Calculated properties

PW6B95-D3(BJ)//ωB97X-D3(BJ) predicts that the product complex of the gas-phase ligand exchange Cu(iPr-amd) + SiCl4 → CuCl + SiCl3N(C(CH3)(NCH(CH3)2))(CH(CH3)2) (singlet; iPr-amd: N,N'-diisopropylacetamidinate) (remark: not checked against measurements) has a H − H(separated reactants) at 298 K of -204.2 kJ mol⁻¹.
r2SCAN ΔSCF predicts that the O atom (of those within 4 Å) whose 1s level changes most at an O vacancy (charge +2) in amorphous Ga-Zn oxide (Ga:Zn = 1:1) (remark: not checked against measurements; a learned potential made the glass; without the cell's charged background, about 0.2 eV higher per unit of positive charge; most sites include a lasting rearrangement of the glass) has an O 1s core-level binding energy shift relative to the O average in the defect-free film, averaged over the 5 sites bonded to 3 Ga and 1 Zn of 0.99 eV and an O 1s core-level binding energy shift relative to the O average in the defect-free film, averaged over the 7 sites bonded to 1 Ga and 2 Zn of -0.17 eV.
r2SCAN with HSE06 band edges predicts that a Cl atom occupying an As lattice site in Al8SbAs7 (space group F-43m, no. 216) (ordered alloy, 24g, Al×4 at 2.47 Å on average) has a ZPL energy for electron capture by the +1 charge state of 1.10 eV.
B3LYP-D4/C-PCM gives aqueous-phase scission of the aluminum–phosphorus bond in AlCl2(H2O)-PH2 (a molecular model for AlP) by H3PO4 (3 additional explicit waters, etchant concentration 1 mol/L, via initial coordination of the entering group to the metal) (remark: this method missed its lab check; the vibrations don't confirm a saddle; the metal has fewer neighbors than in many solids, so may react far more easily than its film; the metal may hold too few waters; ωB97M-V's barriers on metals are below measured ones) a Gibbs free energy increase at 25 °C between the two points that define the ωB97M-V barrier of 36.6 kJ mol⁻¹.